Calculated properties

rutile tin(IV) oxide (P42/mnm, no. 136), Ga-Nb pair (Ga_Sn–Nb_Sn), charge +1, spin 1/2, about Cs symmetry, nucleus: Sn with 6 O at 2.02 to 2.21 Å, 2.21 Å from the atom with the most spin, mean of 2 alike | DD-PBE0 on HSE06 geometries (remark: the isotropic part lacks core polarization) | isotropic ¹¹⁹Sn hyperfine coupling a 104 MHz | axial ¹¹⁹Sn hyperfine coupling b (A∥ = a + 2b) 5.34 MHz